Within r2SCAN, a Ga atom (bonded to 4 O; 3.95 Å from the defect) at an O vacancy holding one H (charge -1; as H on metal; the missing O was bonded to 1 In, 1 Ga and 1 Zn; nearest metals In at 1.8 Å, Zn at 2.1 Å, Ga at 2.3 Å, In at 3.2 Å and In at 3.3 Å) in a-InGaZnO (In:Ga:Zn = 2:3:1) (remark: not checked against measurements; a learned potential made the glass; it may ionize in a larger cell; metals trap two of the electrons, and in HSE06 such forms are almost never as stable as charge +1; includes a lasting rearrangement of the glass; without the cell's charged background, about 0.2 eV higher per unit of positive charge; with the core hole its sign may differ) is found to have an initial-state ΔBE(Ga 1s) vs. the Ga mean in the defect-free film of 0.23 eV and a Ga 1s BE shift (initial state only, same atom, defective minus pristine) of -0.08 eV. A Ga atom (bonded to 4 O; 3.76 Å from the defect) at interstitial H (charge +1; as a hydroxyl; nearest metals Ga at 2.5 Å, Ga at 2.5 Å, Ga at 2.8 Å, Zn at 3.1 Å and Zn at 3.3 Å) in a-Ga-Zn-O (cation ratio Ga:Zn = 5:1) was studied in r2SCAN (remark: not checked against measurements; a learned potential made the glass; without the cell's charged background, about 0.2 eV higher per unit of positive charge; with the core hole its sign may differ), where its initial-state ΔBE(Ga 1s) vs. the Ga mean in the defect-free film equals -0.12 eV and its Ga 1s BE shift (initial state only, same atom, defective minus pristine) equals 0.07 eV. Within r2SCAN, a Ga atom (bonded to 5 O; 2.48 Å from the defect) at an O vacancy holding one H (charge -1; as H on metal; the missing O was bonded to 4 Ga; nearest metals Ga at 1.4 Å, Ga at 1.8 Å, Ga at 2.3 Å, Ga at 2.5 Å and Ga at 3.3 Å) in amorphous In-Ga oxide (In:Ga = 1:5) (remark: not checked against measurements; a learned potential made the glass; it may ionize in a larger cell; metals trap two of the electrons, and in HSE06 such forms are almost never as stable as charge +1; without the cell's charged background, about 0.2 eV higher per unit of positive charge; with the core hole its sign may differ) is found to have an initial-state ΔBE(Ga 1s) vs. the Ga mean in the defect-free film of -0.17 eV and a Ga 1s BE shift (initial state only, same atom, defective minus pristine) of -0.22 eV. Within r2SCAN, a Ga atom (bonded to 4 O; 2.33 Å from the defect) at interstitial H (charge +1; as a hydroxyl; nearest metals Ga at 2.3 Å, Ga at 2.4 Å, Ga at 2.6 Å, Zn at 2.6 Å and Zn at 3.0 Å) in a-Ga-Zn-O (cation ratio Ga:Zn = 2:1) (remark: not checked against measurements; a learned potential made the glass; without the cell's charged background, about 0.2 eV higher per unit of positive charge; with the core hole its sign may differ) is found to have an initial-state ΔBE(Ga 1s) vs. the Ga mean in the defect-free film of 0.24 eV and a Ga 1s BE shift (initial state only, same atom, defective minus pristine) of 0.08 eV. A Ga atom (bonded to 4 O; 2.98 Å from the defect) at an O vacancy (charge +2; the missing O was bonded to 2 Ga and 1 Zn; nearest metals Ga at 3.0 Å, Zn at 3.0 Å, Ga at 3.0 Å, Ga at 3.0 Å and Ga at 3.7 Å) in a-Ga-Zn-O (cation ratio Ga:Zn = 1:1) was studied in r2SCAN (remark: not checked against measurements; a learned potential made the glass; includes a lasting rearrangement of the glass; without the cell's charged background, about 0.2 eV higher per unit of positive charge; with the core hole its sign may differ), where its initial-state ΔBE(Ga 1s) vs. the Ga mean in the defect-free film equals 0.32 eV and its Ga 1s BE shift (initial state only, same atom, defective minus pristine) equals -0.10 eV. A Ga atom (bonded to 4 O; 2.38 Å from the defect) at interstitial H (charge -1; as a hydroxyl; nearest metals Ga at 2.4 Å, Ga at 2.5 Å, Ga at 2.8 Å, In at 2.9 Å and In at 3.2 Å) in a-In-Ga-O (cation ratio In:Ga = 1:2) was studied in r2SCAN (remark: not checked against measurements; a learned potential made the glass; metals trap two of the electrons, and in HSE06 such forms are almost never as stable as charge +1; includes a lasting rearrangement of the glass; without the cell's charged background, about 0.2 eV higher per unit of positive charge; with the core hole its sign may differ), where its initial-state ΔBE(Ga 1s) vs. the Ga mean in the defect-free film equals -0.26 eV and its Ga 1s BE shift (initial state only, same atom, defective minus pristine) equals -0.11 eV. A Ga atom (bonded to 4 O; 3.40 Å from the defect) at an O vacancy holding one H (charge -1; as H on metal; the missing O was bonded to 1 In, 1 Ga and 2 Zn; nearest metals Zn at 1.9 Å, Zn at 2.0 Å, Ga at 2.2 Å, In at 2.2 Å and Ga at 3.4 Å) in a-InGaZnO (In:Ga:Zn = 1:4:1) was studied in r2SCAN (remark: not checked against measurements; a learned potential made the glass; metals trap two of the electrons, and in HSE06 such forms are almost never as stable as charge +1; includes a lasting rearrangement of the glass; without the cell's charged background, about 0.2 eV higher per unit of positive charge; with the core hole its sign may differ), where its initial-state ΔBE(Ga 1s) vs. the Ga mean in the defect-free film equals 0.07 eV and its Ga 1s BE shift (initial state only, same atom, defective minus pristine) equals -0.01 eV. Within r2SCAN, a Ga atom (bonded to 4 O; 3.73 Å from the defect) at an O vacancy (charge +2; the missing O was bonded to 2 In and 2 Zn; nearest metals Zn at 2.2 Å, In at 2.5 Å, Zn at 2.6 Å, In at 2.7 Å and Zn at 3.6 Å) in amorphous In-Ga-Zn oxide (In:Ga:Zn = 3:1:1) (remark: not checked against measurements; a learned potential made the glass; without the cell's charged background, about 0.2 eV higher per unit of positive charge; with the core hole its sign may differ) is found to have an initial-state ΔBE(Ga 1s) vs. the Ga mean in the defect-free film of 0.23 eV and a Ga 1s BE shift (initial state only, same atom, defective minus pristine) of 0.03 eV.